Q: What does r2SCAN give for a thin (110)-oriented layer of Ta3W (about 9 Å thick, with V for the outermost W)?
A: The calculated band-gap energy is 0.0 eV.

Q: What does optPBE-vdW give for yttrium replacing niobium (YNb) in cation-ordered rock-salt Li3NbO4 (1 in 4)?
A: The substitution energy is 4.4 eV.

Q: What does r2SCAN give for the (001) surface of HfCoAl2 (Cmcm) (9.9 Å film)?
A: The work function is 4.0 eV.

Task: estimate the HSE06 result for the (110) surface plane of monoclinic La2Ni (C2/m) (14.0 Å film) (remark: doubtful: the cells may differ in a second way, such as a distortion that only some of them made, so their differences needn't come from the stated change).
Answer: work function 2.8 eV

Q: What does HISS give for the (110) surface plane of cubic Y2ZnAl (Fm-3m) (12.6 Å film)?
A: The calculated band-gap energy is 0.0 eV.

Task: estimate the r²SCAN+rVV10 result for a neutral hydrogen interstitial (H_i) in rhombohedral BaPbF6 (R-3m) (24-atom cell, from the pure elements).
Answer: formation energy E_f 0.1 eV

Task: estimate the vdW-DF-cx result for lutetium replacing calcium (LuCa) in cubic CaSiO3 perovskite (1 in 8) (remark: doubtful).
Answer: net spin magnetic moment per cell 0.160 μ_B and largest local spin magnetic moment μ_spin 0.011 μ_B

Task: estimate the PBEsol result for neutral antisite platinum on the nickel sublattice (PtNi) (site 4 of 8) in orthorhombic FePtPd2Ni12 (Pmm2) (32-atom cell) (remark: doubtful).
Answer: net spin magnetic moment per cell 23.1 μ_B

Q: What does HSE06 give for orthorhombic Mg8AuAl2 (Immm)?
A: The average DOS within approximately ±0.4 eV of the Fermi level is 0.290 states/eV per atom.

Q: What does r2SCAN give for the (001) surface plane of tetragonal Hf8Al (I4/mmm) (4.3 Å film)?
A: The average DOS within approximately ±0.2 eV of the Fermi level is 0.912 states/eV per atom.

Q: What does r2SCAN give for rhombohedral Nb2V3Fe (R-3m)?
A: The average DOS within approximately ±0.4 eV of the Fermi level is 0.951 states/eV per atom.

Task: estimate the PBE0 result for monoclinic WTiO4 (P2_1).
Answer: calculated maximum gap around the Fermi energy 2.694 eV

Q: What does r2SCAN give for purple gold (AuAl2)?
A: The average DOS within approximately ±0.2 eV of the Fermi level is 0.294 states/eV per atom and the mean carrier speed at the Fermi energy is 11.25 10⁵ m/s.

Task: estimate the HSE06+D3 result for a 2D slab of orthorhombic Zr2S3Se (Pmn2_1) (1 layer).
Answer: electron affinity (EA) 5.1 eV

Task: estimate the r²SCAN+D3(BJ) result for a 2D slab of monoclinic HfTiS2Se2 (Pm) (1 layer).
Answer: E_vac − E_VBM 5.9 eV

Task: estimate the HSE06 result for hexagonal Ag2Sn (P-62m).
Answer: average DOS within approximately ±0.4 eV of the Fermi level 0.267 states/eV per atom

Q: What does LDA give for the (010) surface plane of monoclinic Sn6SSe5 (C2/m) (12.6 Å film)?
A: The calculated smallest direct gap is 0.634 eV.

Q: What does PBEsol give for a neutral molybdenum monovacancy (VMo) in tetragonal MoCuAl2 (P4/mmm) (32-atom cell)?
A: The average DOS within approximately ±0.4 eV of the Fermi level is 0.495 states/eV per atom, the spin polarization around the Fermi energy is 7.48 % and the largest local spin magnetic moment μ_spin is 0.305 μ_B.

Q: What does LDA give for the (110) surface plane of tetragonal SrPbSe2 (P4/mmm) (15.4 Å film)?
A: The electron affinity (EA) is 3.7 eV.

Task: estimate the PBEsol result for the (101) surface plane of tetragonal Zr2TiGe2 (P4/mbm) (11.6 Å film).
Answer: E_surf 2.3 J/m^2

Task: estimate the HSE06 result for Y2CrMoCSi2 (Cm) (remark: doubtful: it includes the strain energy of another functional's geometry).
Answer: formation energy -0.5 eV/atom

Q: What does WC give for the (10-11) surface plane of rhombohedral Ag2Al3 (R-3m) (7.6 Å film) (remark: doubtful: it includes the strain energy of another functional's geometry)?
A: The E_surf is 1.0 J/m^2.

Q: What does PBEsol give for a neutral boron monovacancy (VB) in orthorhombic Fe4Co3NiB4 (Amm2) (36-atom cell)?
A: The average DOS within approximately ±0.4 eV of the Fermi level is 0.944 states/eV per atom, the spin polarization around the Fermi energy is -27.71 %, the net spin magnetic moment per cell is 29.61 μ_B and the largest local spin magnetic moment μ_spin is 1.974 μ_B.

Task: estimate the r2SCAN result for a neutral Nb vacancy (site 1 of 8) in Nb4AsP3 (Cm) (32-atom cell).
Answer: average outward movement of the atoms coordinating the defect site -0.021 angstrom and maximum host-atom displacement 0.116 angstrom

Q: What does rVV10 give for bismuth replacing tin (BiSn) (next to 4 S and 2 Se) in monoclinic Hf2Sn2S7Se (Pm) (1 in 4) (remark: doubtful)?
A: The net spin magnetic moment per cell is 0.184 μ_B and the largest local spin magnetic moment μ_spin is 0.044 μ_B.

Task: estimate the HLE17 result for tetragonal CsKPdH2 (I4mm).
Answer: directional harmonic mean hole mass ⟨1/m_h*⟩⁻¹ 2.471 m_e

Q: What does SevenNet-l3i5 (machine-learned potential) give for Hf4Zr4Ir4Co3Ni (P-43m) (remark: not the ground state)?
A: The mean atomic volume is 17 Å³ per atom.

Task: estimate the HSE06 result for a neutral gallium monovacancy (VGa) in monoclinic Sr3Ga2As4 (C2/c) (36-atom cell, from the pure elements) (remark: doubtful: it includes the strain energy of another functional's geometry).
Answer: formation energy E_f 3.2 eV

Task: estimate the r²SCAN50 result for Rb substituting for Ba in BaTi2HfO6 (Pmn21) (1 in 4) (remark: doubtful).
Answer: calculated maximum gap around the Fermi energy 2.798 eV

Task: estimate the PBEsol result for monoclinic CaBiSbO4 (C2/m).
Answer: formation energy -1.8 eV/atom

Q: What does HSE06 give for In7P2As2Sb3 (R3m)?
A: The formation energy is -0.2 eV/atom.

Q: What does BEEF-vdW give for tetragonal BaCaZn (P4/nmm)?
A: The average DOS within approximately ±0.2 eV of the Fermi level is 0.957 states/eV per atom.